According to PBEsol, Cs₄STe (R3̄m) has a bulk modulus K of 13 GPa.
At the PET-OMat-S (machine-learned potential) level, the magnesium cadmium zinc selenide Mg₂CdZn₂Se₅ (R3m) shows a bulk modulus K of 48 GPa.
At the PBEsol level, Nb₄GePN₂ (P6̄m2) shows a bulk modulus K of 225 GPa.
According to MACE-MPA-0+D3(BJ) (machine-learned potential), Ba₂CN₂BrI (Cm) has a bulk modulus K of 37 GPa.
According to MACE-MPA-0 (machine-learned potential), RuCoPbO6 (P312) has a bulk modulus K of 72 GPa.
At the PET-OMAD-S (machine-learned potential) level, ZnAl2Se4 (I-4) shows a bulk modulus K of 41 GPa. In experiments on ZnAl2Se4 (I-4), the bulk modulus is 43.7 GPa (defect chalcopyrite, second-order Birch-Murnaghan fit, high-pressure X-ray diffraction).
According to PET-OMat-S (machine-learned potential), intermetallic Ti₂MoRu (Fm3̄m) has a bulk modulus K of 187 GPa.
According to SevenNet-l3i5 (machine-learned potential), the calcium platinum oxide Ca₂PtO₄ (Cmmm) has a bulk modulus K of 96 GPa.
According to PBEsol, HfPdCuSn (F-43m) has a bulk modulus K of 152 GPa.
At the PBEsol level, AgAuZnGeTe₄ (I4̄) shows a bulk modulus K of 52 GPa.
According to PET-OMAD-S (machine-learned potential), Sr₃S₂Te (P3̄m1) has a bulk modulus K of 45 GPa.
According to PET-OMat-S (machine-learned potential), intermetallic V₆IrAl (Pm3̄) has a bulk modulus K of 185 GPa.